Simulation summary

amorphous indium zinc oxide with an atomic In:Zn ratio of 1:3, O atom (bonded to 2 In and 2 Zn; 3.53 Å from the defect) at interstitial H (charge +1; as a hydroxyl; nearest metals Zn at 2.3 Å, In at 2.5 Å, In at 2.5 Å, In at 2.7 Å and In at 2.8 Å); r²SCAN (remark: such values missed their lab check; a learned potential made the glass); ¹⁷O quadrupole coupling C_Q (eQV_zz/h): -2.68 MHz; electric field gradient asymmetry parameter: 0.55